{"compound": "MgSbS₂Br", "space_group": "#12", "method": "LDA", "computed band gap [eV]": 1.67}
{"compound": "TiSnO₄", "space_group": "#119", "method": "HSE06", "density [g cm⁻³]": 5.088, "average distance from each atom to its closest neighbor [Å]": 1.980, "lattice constant a [Å]": 3.840, "unit-cell parameter c [Å]": 10.21, "Sn-site bond length averaged over the 6 nearest neighbours [Å]": 2.040}